Calculated properties

According to r2SCAN+rVV10, tetragonal P42/nmc ZrO2 with Sr substituting 3.12% of the cation sites and charge-compensating vacancies on 1.56% of the O sites (lattice-matched to the polar phase's (111) plane under -2% biaxial strain, own minimum-energy orientation, cation disorder from a single Zr31SrO63 SQS) has an average effective coordination number of Sr of 7.1, an average bond length of Sr of 2.467 angstrom, an average effective coordination number of Zr of 6.6, an average bond length of Zr of 2.144 angstrom, an average effective coordination number of O of 3.3 and an average bond length of O of 2.147 angstrom. According to r2SCAN+rVV10, strontium-doped HfO2, antipolar orthorhombic phase (Pbca), 3.12% of cation sites doped, 1.56% of oxygen sites vacant as compensation (lattice-matched to the polar phase's (111) plane under -3% biaxial strain, own minimum-energy orientation, cation disorder from a single Hf31SrO63 SQS) has an average effective coordination number of Sr of 6.0, an average bond length of Sr of 2.427 angstrom, an average effective coordination number of Hf of 6.7, an average bond length of Hf of 2.109 angstrom, an average effective coordination number of O of 3.4 and an average bond length of O of 2.110 angstrom. According to r2SCAN+rVV10, HfO2:Sr (monoclinic P21/c, Sr = 6.25% of cations, compensating V_O = 3.12% of O sites, adjacent cation planes ⊥ polar-phase b filled sequentially with Sr) (fully relaxed Hf30Sr2O62 supercell) has an average effective coordination number of Sr of 6.2, an average bond length of Sr of 2.453 angstrom, an average effective coordination number of Hf of 6.4, an average bond length of Hf of 2.115 angstrom, an average effective coordination number of O of 3.2 and an average bond length of O of 2.119 angstrom.